Calculated properties

Cu<sub>3</sub>TaTeSe<sub>2</sub>S (Cm) / r²SCAN / elastic stiffness C46 2.2 GPa
Sb3AsS6 (Pmc21) / r²SCAN+rVV10 and r²SCAN / elastic stiffness C11 103 GPa / elastic stiffness C12 24.4 GPa / elastic stiffness C13 17.9 GPa / elastic stiffness C22 38.9 GPa / elastic stiffness C23 15.2 GPa / elastic stiffness C33 29.6 GPa
CaMo<sub>2</sub>O<sub>7</sub> (P2<sub>1</sub>) / r²SCAN / elastic stiffness C44 5.2 GPa / elastic stiffness C55 10.1 GPa / elastic stiffness C66 12.3 GPa / elastic stiffness C15 8.3 GPa / elastic stiffness C25 5.0 GPa / elastic stiffness C35 -3.8 GPa
BaAu2GeSe2S2 (C2) / r²SCAN+rVV10 and r²SCAN / elastic stiffness C11 58.2 GPa / elastic stiffness C12 24.3 GPa / elastic stiffness C13 31.6 GPa / elastic stiffness C22 48.2 GPa / elastic stiffness C23 22.9 GPa / elastic stiffness C33 69.9 GPa
NiAlS<sub>2</sub> (I2<sub>1</sub>2<sub>1</sub>2<sub>1</sub>) / r²SCAN+U and HSE06 / elastic stiffness C46 3.3 GPa
SnNbO<sub>4</sub> (Cm) / r²SCAN / elastic stiffness C46 -4.3 GPa
Cs2S2O6 (P63mc) / r²SCAN / elastic stiffness C11 32.8 GPa / elastic stiffness C12 16.7 GPa / elastic stiffness C13 8.0 GPa / elastic stiffness C33 15.3 GPa / elastic stiffness C44 9.0 GPa
ScV<sub>2</sub>O<sub>6</sub> (Cm) / r²SCAN+U and HSE06 / elastic stiffness C11 71.2 GPa / elastic stiffness C12 9.5 GPa / elastic stiffness C13 35.2 GPa / elastic stiffness C22 160 GPa / elastic stiffness C23 71.5 GPa / elastic stiffness C33 112 GPa
CuAuAl<sub>2</sub>Te<sub>4</sub> (I-4) / r²SCAN+rVV10 and r²SCAN / elastic stiffness C16 0.1 GPa
RbIO<sub>2</sub>F<sub>2</sub> (Pca2<sub>1</sub>) / r²SCAN / elastic stiffness C11 34.7 GPa / elastic stiffness C12 17.5 GPa / elastic stiffness C13 9.5 GPa / elastic stiffness C22 31.2 GPa / elastic stiffness C23 21.3 GPa / elastic stiffness C33 34.4 GPa
Ba<sub>2</sub>MoO<sub>5</sub> (Pna2<sub>1</sub>) / r²SCAN / elastic stiffness C44 43.5 GPa / elastic stiffness C55 31.5 GPa / elastic stiffness C66 45.7 GPa
MgAl<sub>2</sub>Se<sub>4</sub> (I-42m) / r²SCAN+rVV10 and r²SCAN / elastic stiffness C11 65.8 GPa / elastic stiffness C12 49.5 GPa / elastic stiffness C13 28.0 GPa / elastic stiffness C33 55.7 GPa / elastic stiffness C44 23.9 GPa / elastic stiffness C66 46.0 GPa
Ca<sub>2</sub>MgSb<sub>2</sub> (Cmc2<sub>1</sub>) / r²SCAN+rVV10 and r²SCAN / elastic stiffness C44 20.5 GPa / elastic stiffness C55 33.3 GPa / elastic stiffness C66 36.5 GPa
SiP<sub>2</sub>S<sub>6</sub> (R3) / r²SCAN+rVV10 and r²SCAN / elastic stiffness C11 118 GPa / elastic stiffness C12 28.9 GPa / elastic stiffness C13 0.8 GPa / elastic stiffness C33 36.8 GPa / elastic stiffness C44 7.2 GPa / elastic stiffness C14 -0.8 GPa
WOF3 (P212121) / r²SCAN+U and HSE06 / elastic stiffness C11 40.4 GPa / elastic stiffness C12 27.2 GPa / elastic stiffness C13 18.8 GPa / elastic stiffness C22 92.4 GPa / elastic stiffness C23 31.7 GPa / elastic stiffness C33 75.1 GPa
TlH<sub>2</sub>PO<sub>3</sub> (Pna2<sub>1</sub>) / r²SCAN / elastic stiffness C11 25.4 GPa / elastic stiffness C12 7.8 GPa / elastic stiffness C13 8.9 GPa / elastic stiffness C22 23.9 GPa / elastic stiffness C23 9.1 GPa / elastic stiffness C33 16.0 GPa
Ge<sub>2</sub>SeS (Pmc2<sub>1</sub>) / r²SCAN+rVV10 and r²SCAN / elastic stiffness C11 97.3 GPa / elastic stiffness C12 37.0 GPa / elastic stiffness C13 13.3 GPa / elastic stiffness C22 40.0 GPa / elastic stiffness C23 8.9 GPa / elastic stiffness C33 48.3 GPa
SnTaV<sub>3</sub>O<sub>12</sub> (R3c) / r²SCAN / elastic stiffness C11 157 GPa / elastic stiffness C12 82.6 GPa / elastic stiffness C13 66.9 GPa / elastic stiffness C33 61.7 GPa / elastic stiffness C44 3.9 GPa / elastic stiffness C14 -3.4 GPa
Cu<sub>4</sub>MnSi<sub>2</sub>S<sub>7</sub> (C2) / r²SCAN and PBEsol+U / elastic stiffness C11 130 GPa / elastic stiffness C12 70.0 GPa / elastic stiffness C13 53.6 GPa / elastic stiffness C22 115 GPa / elastic stiffness C23 70.8 GPa / elastic stiffness C33 133 GPa
CaTiTeO6 (P312) / r²SCAN / elastic stiffness C11 254 GPa / elastic stiffness C12 123 GPa / elastic stiffness C13 58.2 GPa / elastic stiffness C33 119 GPa / elastic stiffness C44 45.8 GPa / elastic stiffness C15 -15.0 GPa
Ag2Al2Te3Se (C2) / r²SCAN+rVV10 and r²SCAN / elastic stiffness C44 22.2 GPa / elastic stiffness C55 14.5 GPa / elastic stiffness C66 23.9 GPa / elastic stiffness C15 -7.6 GPa / elastic stiffness C25 1.4 GPa / elastic stiffness C35 4.6 GPa
Sn3(PO4)F3 (R3) / r²SCAN / elastic stiffness C15 2.2 GPa
PtCrSbO6 (P42nm) / r²SCAN+U and PBEsol+U / elastic stiffness C11 281 GPa / elastic stiffness C12 225 GPa / elastic stiffness C13 160 GPa / elastic stiffness C33 509 GPa / elastic stiffness C44 113 GPa / elastic stiffness C66 230 GPa
MgCdSi<sub>2</sub>As<sub>4</sub> (I-4) / r²SCAN / elastic stiffness C16 -0.8 GPa
TeSe<sub>3</sub>O<sub>9</sub> (Cc) / r²SCAN / elastic stiffness C44 27.3 GPa / elastic stiffness C55 25.9 GPa / elastic stiffness C66 22.3 GPa / elastic stiffness C15 3.2 GPa / elastic stiffness C25 11.1 GPa / elastic stiffness C35 -6.8 GPa
GeAsP (P21) / r²SCAN+rVV10 and r²SCAN / elastic stiffness C11 109 GPa / elastic stiffness C12 29.7 GPa / elastic stiffness C13 21.8 GPa / elastic stiffness C22 110 GPa / elastic stiffness C23 21.8 GPa / elastic stiffness C33 25.5 GPa
SbBO3 (Cc) / r²SCAN+rVV10 and r²SCAN / elastic stiffness C44 20.0 GPa / elastic stiffness C55 26.6 GPa / elastic stiffness C66 29.6 GPa / elastic stiffness C15 -10.0 GPa / elastic stiffness C25 -1.1 GPa / elastic stiffness C35 2.5 GPa
CaGeSe<sub>2</sub> (Pm) / r²SCAN+rVV10 and r²SCAN / elastic stiffness C11 75.5 GPa / elastic stiffness C12 38.5 GPa / elastic stiffness C13 9.4 GPa / elastic stiffness C22 94.8 GPa / elastic stiffness C23 11.7 GPa / elastic stiffness C33 105 GPa
Mg<sub>2</sub>Sn<sub>2</sub>AsP<sub>3</sub> (C2) / r²SCAN+rVV10 and r²SCAN / elastic stiffness C11 99.3 GPa / elastic stiffness C12 50.4 GPa / elastic stiffness C13 36.5 GPa / elastic stiffness C22 84.4 GPa / elastic stiffness C23 49.5 GPa / elastic stiffness C33 101 GPa
BaCa(BO<sub>3</sub>)F (Cm) / r²SCAN / elastic stiffness C44 25.1 GPa / elastic stiffness C55 32.5 GPa / elastic stiffness C66 6.4 GPa / elastic stiffness C15 -1.6 GPa / elastic stiffness C25 -1.4 GPa / elastic stiffness C35 0.4 GPa
MgAgP (F-43m) / r²SCAN / elastic stiffness C11 116 GPa / elastic stiffness C12 54.8 GPa / elastic stiffness C44 37.3 GPa
chalcopyrite InAlAs<sub>2</sub> / r²SCAN+rVV10 and r²SCAN / elastic stiffness C11 101 GPa / elastic stiffness C12 52.8 GPa / elastic stiffness C13 53.1 GPa / elastic stiffness C33 100 GPa / elastic stiffness C44 47.8 GPa / elastic stiffness C66 47.6 GPa